Simulation summary

C8H12Br4Se (P-1) | r2SCAN+rVV10 | mean Bader charge (C): -0.03 e | mean Bader charge (H): 0.06 e | mean Bader charge (Se): 0.40 e | mean Bader charge (Br): -0.21 e